Computed values

According to PBEsol with spin-orbit coupling, a single SnSe sheet adopting the SnS crystal structure (relaxed from an initially polar configuration at a biaxial strain of -2%) (remark: not checked against measurements; it has no polar well) has a highest valence-band energy minus the top-side vacuum energy, at 0.84 of the way from the Γ point to the Y point of -3.919 eV and a conduction band minimum relative to the vacuum above (at 0.84 of the way from Γ to X) of -3.420 eV. At the optB86b-vdW level, 1L-MoSe$_2$ on polar 1L-Ga$_2$Se$_3$ (α-In$_2$Se$_3$ type) ((2×2)/(√3×√3)R30° supercell, polar layer strained to match, polarization pointing away from MoSe$_2$ on its octahedral side) (remark: not checked against measurements) shows a valence band edge referenced to the upper vacuum level of -5.491 eV and a CB edge position vs. top vacuum level of -5.023 eV. At the r²SCAN+rVV10 level, a bilayer of H-MoSTe (Te-Mo-S from the bottom) on WSe2 in AbA BaB stacking (sites lettered from the bottom, anions in capitals, strained to a common lattice) (remark: not checked against measurements) shows a VBM at Γ relative to the vacuum level above of -6.125 eV, a layer 1 character of the valence-band maximum (bottom layer = 1) of 2 %, a layer 2 character of the valence-band maximum (bottom layer = 1) of 98 %, a conduction band minimum at K relative to the top vacuum level of -5.230 eV, a fraction of the CBM state localized on layer 1 from the bottom of 100 % and a fraction of the CBM state localized on layer 2 from the bottom of 0.00 %. According to r²SCAN+rVV10, 2L α-In$_2$Se$_3$ (AcBbA/BcCaB, tetrahedral sides inward) (under -4% biaxial strain, stacking listed bottom to top, anions in uppercase) (remark: not checked against measurements; a layer's own planes slip at some shifts, so it may keep its form only by symmetry) has a valence-band maximum (VBM) aligned to the vacuum above the slab (at a fraction 0.12 of the Γ→M line) of -6.383 eV, a layer 1 character of the valence-band maximum (bottom layer = 1) of 0.00 %, a layer 2 character of the valence-band maximum (bottom layer = 1) of 100 %, a Γ-point CB edge position vs. top vacuum level of -5.472 eV, a fraction of the CBM state localized on layer 1 from the bottom of 50 % and a fraction of the CBM state localized on layer 2 from the bottom of 50 %. At the r²SCAN+rVV10 level, SnS-type monolayer SnS (with -2% strain applied along armchair at constant zigzag lattice parameter, initialized polar and then relaxed) (remark: not checked against measurements) shows a VBM at Γ relative to the vacuum level above of -4.863 eV and a Γ-point CB edge position vs. top vacuum level of -3.058 eV. According to r²SCAN+rVV10, a 3-layer stack of GaSe in AbbA CaaC AbbA stacking (atomic planes listed from the bottom, A/B/C for anions and a/b/c for cations) (remark: not checked against measurements) has a highest valence-band energy minus the top-side vacuum energy, at 0.11 of the way from the Γ point to the K point of -5.581 eV, a layer 1 character of the valence-band maximum (bottom layer = 1) of 25 %, a layer 2 character of the valence-band maximum (bottom layer = 1) of 50 %, a layer 3 character of the valence-band maximum (bottom layer = 1) of 25 %, a Γ-point CB edge position vs. top vacuum level of -3.752 eV and a fraction of the CBM state localized on layer 1 from the bottom of 29 %. According to HSE06 on r²SCAN+rVV10 geometries, a 5-layer stack of MoS2 in AbA BcB CaC BcB AbA stacking (atomic planes listed from the bottom, A/B/C for anions and a/b/c for cations) (remark: not checked against measurements) has a VBM at Γ relative to the vacuum level above of -5.683 eV, a layer 1 character of the valence-band maximum (bottom layer = 1) of 4 %, a layer 2 character of the valence-band maximum (bottom layer = 1) of 24 %, a layer 3 character of the valence-band maximum (bottom layer = 1) of 43 %, a layer 4 character of the valence-band maximum (bottom layer = 1) of 24 % and a layer 5 character of the valence-band maximum (bottom layer = 1) of 4 %. According to optB86b-vdW, a stack of MoS2, MoS2 and WS2 (bottom to top) in AbA BcB CaC stacking (sites lettered from the bottom, anions in capitals, strained to a common lattice) (remark: not checked against measurements) has a valence band edge referenced to the upper vacuum level of -5.543 eV and a CB edge position vs. top vacuum level of -4.459 eV. At the LDA level, a bilayer van der Waals heterostructure of SnS$_2$ on ZrS$_2$ with parallel AbC AbC stacking (stacking listed bottom to top, anions in uppercase, layers strained to a common in-plane lattice constant) (remark: not checked against measurements) shows a valence band edge referenced to the upper vacuum level of -6.566 eV and a CB edge position vs. top vacuum level of -5.687 eV. At the rev-vdW-DF2 level, a bilayer of GaSe-type Ga2SSe (Se-Ga-Ga-S from the bottom) on H-MoTe2 in AbA BaaB stacking (stacking listed bottom to top, anions in uppercase, layers strained to a common in-plane lattice constant) (remark: not checked against measurements) shows a valence band edge referenced to the upper vacuum level of -5.420 eV and a CB edge position vs. top vacuum level of -4.440 eV. According to PBEsol, a Ga$_2$Se$_3$ monolayer in the α-In$_2$Se$_3$ structural family (ε$_{biaxial}$ = +1%, optimised from a polar initial guess, 4-coordinated metal side down and 6-coordinated side up) (remark: not checked against measurements) has a valence band edge referenced to the upper vacuum level of -6.094 eV and a CB edge position vs. top vacuum level of -5.148 eV. According to rev-vdW-DF2, a stack of α-In2Se3-type In2S3 (fourfold side down), α-In2Se3-type In2S3 (fourfold side up) and α-In2Se3-type In2S3 (fourfold side down) (bottom to top) in AbBcA BcAaB AbBcA stacking (atomic planes listed from the bottom, A/B/C for anions and a/b/c for cations) (remark: not checked against measurements) has a valence band edge referenced to the upper vacuum level of -7.043 eV and a CB edge position vs. top vacuum level of -6.314 eV.